Calculated properties

Crystal	Symmetry	System	Method	Remark	Result
clean Si(100)-p(2×2) (buckled dimers) + 13.5 F/nm²	-	one impact of a neutral 25 eV Kr atom, incident along the normal, aimed at a point 0.1 Å from the highest Si atom, on a line that passes 1.30 Å from F 0.8 Å above the top and 1.50 Å from F 0.6 Å above the top, slab at 0 K, depths below the host's highest atom, negative above it	r2SCAN molecular dynamics	one trajectory, not a mean	kinetic energy of the slab (at 1.3 fs) 0.00 eV; kinetic energy of the slab (at 9.8 fs) 0.00 eV; kinetic energy of the slab (at 18.5 fs) 0.10 eV; kinetic energy of the slab (at 27.9 fs) 2.16 eV; kinetic energy of the slab (at 34.7 fs) 6.85 eV; kinetic energy of the slab (at 46 fs) 11.49 eV
amorphous HfO2 capacitor with Ti3AlC(001) electrodes	-	O atom (bonded to 3 Hf at 1.99 to 2.04 Å; 2.5 Å from the defect's centre; 4.7 Å into the amorphous HfO2 from the electrode's outer plane) at an O vacancy (3.8 Å into the amorphous HfO2 from the electrode's outer plane) in a stack	PBEsol ΔSCF on r2SCAN geometries	atoms' shifts narrowly missed their lab check; one small model of the interface; the stack's own moments are left out; the oxide's binding energies are probably too high	core-level O 1s binding energy (from the Fermi level, calibrated to one measured line) 531.26 eV
orthorhombic MoN	Pnma	vacancy-assisted Os migration, on Mo's site, paired with a vacancy of Mo, axes b < c < a	optB86b-vdW on r2SCAN geometries	not checked against measurements; the perfect host can distort, which makes this less sure	solute-vacancy binding energy (positive if they attract) 0.37 eV
H-terminated Si0.5Ge0.5(100)-(2×1) with one H per dimer atom	-	etch step (*Ge)(*Si)(*SiH)GeH + HF(g) → (*Ge)(*Si)GeHF + *SiH2 (HF breaking the Ge-Si dimer bond), at the Ge that starts bonded to H at 1.54, Si at 2.40, Si at 2.46 and Ge at 2.44 Å, whose 2.46 Å bond breaks, 1.22 nm² cell	HSE06-D3(BJ)//r2SCAN+rVV10 with a ωB97M-V cluster correction	r2SCAN+rVV10 missed its lab check on barriers; one random arrangement of the alloy	activation barrier (from the adsorbed state) 1.72 eV; transition-state energy (relative to the separated reactants) 1.52 eV; reverse barrier 2.00 eV; overall barrier (largest rise from any state to a later one) 1.72 eV
fluorinated rutile TiO2(110) with terminal and bridging F coverages of 5.2 and 5.2 nm⁻²	-	C atom (bonded to 3 H and O) of intact adsorbed MeOH, coverage 0.87 per nm²	r2SCAN on r2SCAN+rVV10 geometries	one of several forms of this termination; the surface is metastable, as it has a lower form	Bader charge of C (ground state) 0.43 e; Bader charge of C (with the core hole, counting its charge) -0.59 e; adsorbate's gain of Bader electrons with the core hole (which overstates the charge transfer) 0.16
gas-phase proton-transfer reaction MoCl3F3 + HCl → MoCl4F2 + HF	-	-	CCSD(T)//ωB97X-D3(BJ)	the same calculation in ωB97M-V missed its lab check on activation energies; its basis overbinds saddles with such heavy atoms, so the barrier is probably too low	activation enthalpy at 298 K (from separated reactants, singlet path) 76.8 kJ/mol
amorphous In-Zn mixed oxide with a molar In-to-Zn ratio of 5:1	-	O atom (neighbours In at 2.14 Å (which has 6 O), In at 2.19 Å (6 O), In at 2.21 Å (6 O), In at 2.24 Å (4 O); 2.81 Å from the defect) at an O vacancy with one H 2.5 Å away (charge 0; as H on metal; the missing O was bonded to 3 In and 1 Zn; the metals nearest to the vacant site are In at 2.0 Å, In at 2.4 Å, In at 2.5 Å, In at 2.5 Å and Zn at 3.7 Å)	LAK on r2SCAN geometries	not checked against measurements; a learned potential made the glass; it may ionize in a larger cell; this form is never the stable one in HSE06	isotropic ¹⁷O hyperfine coupling -66.0 MHz; principal ¹⁷O hyperfine value (smallest in size) -55.8 MHz; principal ¹⁷O hyperfine value (middle in size) -56.0 MHz; principal ¹⁷O hyperfine value (largest in size) -86.4 MHz
amorphous In-Zn mixed oxide with a molar In-to-Zn ratio of 1:2	-	In atom (bonded to 6 O at 2.10 to 2.28 Å), defect-free, quenched sample 5	r2SCAN with semicore states	such values missed their lab check, which had only other elements; a learned potential made the glass; the sign means little, as η is near 1	quadrupole coupling C_Q of ¹¹⁵In -127 MHz
OH-terminated α-cristobalite SiO2(101) bearing 4.9 single Si–OH groups per square nanometer	-	C atom (in C6H20HfN3O3Sn; bonded to 3 H and N; C-N 1.47 Å; one of 2 alike) of the adsorbed product of the step Sn-O-H* + Hf(NMe2)4 → Sn-O-Hf(NMe2)3* + HNMe2 (earlier: SnCl4 binds at O-H and loses Cl as HCl, then H2O replaces the grafted group's Cl with OH, releasing HCl (three times)), coverage 0.61 per nm²	PBEsol ΔSCF on r2SCAN+rVV10 geometries	not checked against measurements; the product may have lower forms	core-level C 1s binding-energy shift (relative to C bonded to 3 H and N in gaseous Hf(NMe2)4, a mean over 8 such atoms) 0.66 eV
reactant-side complex in the gas-phase protolytic ligand exchange InF3 + CH3CH(CH3)OH → In(CH3CH(CH3)O)F2 + HF	-	singlet	ωB97X-D3(BJ)	-	H-F distance (bond that the reaction forms) 2.72 Å; H-F Mayer bond order (bond that the reaction forms) 0.00
cubic AlSc	Pm-3m	vacancy-assisted Cd migration, on Sc's site, paired with a vacancy of Sc	DFT (r2SCAN)	not checked against measurements	solute-vacancy binding energy (positive if they attract) 0.10 eV
Zn-doped polar orthorhombic ZrO2 (Pca2₁) with Zn on 3.12% of cation sites and charge-compensating vacancies on 1.56% of O sites	-	(111) film at -2% biaxial strain, one quasi-random Zr31ZnO63 cell, lowest unconstrained path found for polarization reversal in 32 formula units	HSE06 on r2SCAN+rVV10 geometries	-	computed band gap (at the transition state) 5.15 eV
Sb on a Si site at the Si-terminated NiSi2(111)/O-terminated α-quartz SiO2(0001) coincidence interface	-	one solute atom per 0.88 nm², matched at 7:4 surface cells, rotated by 19.1°, SiO2 strained by 2.4% and 2.4%	DFT-PBEsol	not checked against measurements; an idealized interface, with no sites tried inside the SiO2; the partner has distorted	segregation energy from a substitutional site in bulk NiSi2 (negative if bound) (most stable site) -2.23 eV
C	Fd-3m	Ge on C's site next to a vacancy of C, charge 0, spin 1, about D3d symmetry, nucleus: Ge with 6 C at 2.02 to 2.03 Å, part of the defect, 2.02 Å from the atom with the most spin	r2SCAN on HSE06 geometries	-	quadrupole coupling eQVzz/h of ⁷³Ge -12.9 MHz; net spin on the atom (in its Voronoi cell) -0.020 electrons
cubic ZrN	Fm-3m	Re impurity, rich limits set by the pure elements or spontaneous vacancies, ignoring other compounds	optB86b-vdW on r2SCAN geometries	not checked against measurements	equilibrium activation energy of diffusion as an interstitial, from its most stable site (Zr-rich) 6.77 eV; equilibrium activation energy of diffusion as an interstitial, from its most stable site (N-rich) 9.59 eV
H interstitial in 3:1:2 (In:Si:Zn) amorphous In-Si-Zn oxide	-	-	HISS	a learned potential made the glass; not checked against measurements; some of its traps are shallow in r2SCAN, and may ionise in a larger cell	standard deviation over sites of the transition level (+1/-1) 0.29 eV; standard deviation over sites of the transition level (+1/-1, after any downhill hop at each charge) 0.29 eV
B-substituted InGaZnO4 (R3m, 11.1% of the In sublattice, 1.4×10²¹ cm⁻³)	-	crystal with Ga and Zn in separate layers, periodic array of neutral dopants, at the undoped r2SCAN lattice, site symmetry m, no spin-orbit coupling	HSE06 on r2SCAN geometries	this method missed its lab check; another form is close in energy, and other methods may prefer it	computed change in the band gap on doping (between the host-like band edges) -0.052 eV
amorphous Ga-Zn mixed oxide with a molar Ga-to-Zn ratio of 1:5	-	O atom (bonded to 4 Zn; 3.52 Å from the defect) at an O vacancy holding one H (charge -1; as H on metal; the missing O was bonded to 4 Zn; nearest metals Zn at 1.6 Å, Zn at 1.8 Å, Zn at 1.8 Å, Zn at 2.5 Å and Zn at 3.4 Å)	LAK on r2SCAN geometries	such values missed their lab check; a learned potential made the glass; metals trap two of the electrons, and in HSE06 such forms are almost never as stable as charge +1	quadrupole coupling C_Q of ¹⁷O 2.35 MHz
amorphous Ga-Zn mixed oxide with a molar Ga-to-Zn ratio of 5:1	-	O atom (neighbours Ga at 1.84 Å (which has 4 O), Ga at 2.01 Å (4 O), Zn at 2.05 Å (5 O), Ga at 2.23 Å (5 O); 2.58 Å from the defect) at an O vacancy (charge +2; the missing O was bonded to 3 Ga; nearest metals Ga at 2.1 Å, Ga at 2.6 Å, Ga at 2.7 Å, Ga at 2.9 Å and Ga at 3.8 Å), 1 eV broadening, energy scale calibrated to ZnO's measured peak	r2SCAN with a full core hole	not checked against measurements; a learned potential made the glass; includes a lasting rearrangement of the glass	peak cross-section of the O K-edge absorption (1st of 2 peaks) 1.06 Mb; peak cross-section of the O K-edge absorption (2nd of 2 peaks) 0.87 Mb
InN	-	Mo substituting for In (MoIn), charge +3, no free-carrier scattering, 1e20 defects/cm³, averaged over directions	HSE06 (partly with r2SCAN force constants) + T-matrix and Boltzmann transport	the same calculation in r2SCAN missed its lab check on dopants that give free carriers; the defect's scattering is probably a little low; the change in the bonds probably reaches beyond the atoms calculated; from a small supercell, whose images affect the defect strongly	lattice thermal conductivity at 300 K (with only the defect's force-constant change) 55.7 W/(m K)
amorphous form of Ga2O3	-	Ga atom (with a share of the trapped electrons; neighbours O at 1.90, 1.91, 1.93 and 2.21 Å; nearest metal Ga at 2.48 Å; 1.76 Å from the defect) at an O vacancy with one H 2.6 Å away (charge -1; as H on metal; the missing O was bonded to 4 Ga; the metals nearest to the vacant site are Ga at 1.5 Å, Ga at 1.8 Å, Ga at 2.3 Å, Ga at 2.3 Å and Ga at 3.3 Å)	LAK on r2SCAN geometries	such values missed their lab check; a learned potential made the glass; metals trap two of the electrons	quadrupole coupling C_Q of ⁷¹Ga -21.1 MHz; field-gradient asymmetry η 0.11
amorphous In-Zn oxide (In:Zn = 1:3)	-	Zn atom (with a share of the trapped electrons; neighbours O at 1.98, 2.06 and 2.07 Å; nearest metal Zn at 2.45 Å; 1.9 Å from the defect) at an O vacancy (charge 0; the missing O was bonded to 1 In and 3 Zn; nearest metals Zn at 1.8 Å, Zn at 1.9 Å, In at 2.2 Å, Zn at 2.8 Å and Zn at 3.4 Å)	DFT (r2SCAN)	such values missed their lab check; a learned potential made the glass	quadrupole coupling C_Q of ⁶⁷Zn 43.6 MHz; field-gradient asymmetry η 0.15
wurtzite ZnO(10-10) face after fluorination to 11.9 F atoms per nm²	-	surface Zn atom (bonded to 2 F and O, and to Cl of the adsorbate; 1.4 Å below the adsorbate-free surface's top heavy atom) beside intact adsorbed HfCl4, coverage 0.75 per nm²	r2SCAN ΔSCF on r2SCAN+rVV10 geometries	its lab check passed, but had no case like this; the surface is metastable, as it has a lower form; its calibration, in a metal, may not carry over; at best metastable, as a reacted form is lower; a bond of the surface opens	core-level Zn 2p3/2 binding energy (from the vacuum level of the adsorbate-free surface, calibrated to one measured line) 1029.13 eV
gaseous Si(CH2tBu)Cl3	-	name: trichloro(neopentyl)silane	binary-encounter-Bethe (BEB) theory on G0W0 levels//ωB97X-D3(BJ)	not checked against measurements	total electron-impact ionization cross section at 12 eV 0.180 Å²; total electron-impact ionization cross section at 15 eV 2.93 Å²; total electron-impact ionization cross section at 20 eV 9.43 Å²; total electron-impact ionization cross section at 30 eV 18.6 Å²; total electron-impact ionization cross section at 50 eV 25.8 Å²; total electron-impact ionization cross section at 70 eV 27.1 Å²
AlN	-	complex of Li substituting for Al and C substituting for N (LiAl–CN), charge -1, atom: C with 3 Al at 1.93 Å and 1 Li at 2.49 Å, part of the defect	PBEsol ΔSCF on r2SCAN geometries	such values missed their lab check; less sure, as charge may have moved towards the hole	core-level C 1s binding-energy shift (relative to C on N's site at charge -1) 1.92 eV
bare bixbyite In2O3(111)	-	ligand transfer O* + MoF6 → O-MoF5* + F*, which hands F to a top In atom (originally bonded to 5 O), 1.78 nm² cell	HSE06-D3(BJ)//r2SCAN+rVV10	not checked against measurements; a halogen has also taken the site of a surface O	reaction energy (from the separated reactants to the product, at the best site found) -3.64 eV
wurtzite GaN	P63mc	interstitial F next to interstitial H, net spin 1 μB at charge +1 and 0 μB at charge 0, in a metastable form at charge 0	DFT (r2SCAN)	the same atoms are lower as another defect; one charge would lose its carrier to a band; this method missed its lab check	transition level above valence band (+1/0) -0.17 eV; transition level below conduction band (+1/0) 2.53 eV
the reaction Mo(N(CH3)2)4* → Mo(CH3NCH2)(N(CH3)2)3* + H* on Si-terminated tetragonal MoSi2(112) precovered with 4.8 CH3 per nm²	-	1.65 nm² cell	rev-vdW-DF2	this method missed its lab check on clean surfaces' barriers; the barrier may be too high, as the path starts above the reactants' lowest state; the clean surface was searched harder than the layer; it binds differently on the clean surface	energy of the transition state less that on the clean surface, both relative to the gas 3.16 eV
Si(NHSiH3)2(NH2)-NHSiH3 + 2 HF reaction in water (Si–N cleavage, silicon nitride cluster model)	-	3 further explicit waters, etchant at 1 mol/L, its parts already together, associative path	LC-ωPBE-D3(BJ)/SMD//B3LYP-D4	this method missed its lab check	Gibbs energy of the product complex relative to the separated reactants (25 °C) -85.8 kJ/mol
added fluorine atom in amorphous W36Si14N50	-	mean over cells, without zero-point energy	DFT (r2SCAN)	not checked against measurements; the glass itself settled at a site, which makes this unsure; a most stable site has a host atom moved to another place, and a lower one may have been missed; a cell of the glass isn't fully settled; a learned potential made the glass	solution energy at the most stable site (per atom, from F2 gas) -4.33 eV
the reaction AlH(CH3)2Cl* + Cu* → Al(CH3)2Cl* + CuH* on Al/Cu-terminated η2-CuAl(001) (axes b < c < a)	-	-	rev-vdW-DF2	the saddle is only one stage's, and another may be higher; DFT didn't follow the whole path	Al-H distance in the transition state (breaking bond) 1.94 Å; H-Cu distance in the transition state (forming bond) 1.68 Å; magnitude of the transition state's imaginary frequency (rigid slab) 362 cm-1; net Bader charge on the adsorbate in the transition state -1.18 e; zero-point correction to the forward barrier -0.06 eV
RP Sr4Zr3O10	-	(001) film at 0% biaxial strain, space group P21/c, the ideal Ruddlesden-Popper cell's axes a ≤ b	PBEsol on r2SCAN+rVV10 geometries	this method missed its lab check; the Ruddlesden-Popper cell can't hold tilts that may lower it	optical permittivity along a 4.46; optical permittivity along b 4.46; optical permittivity along c 4.42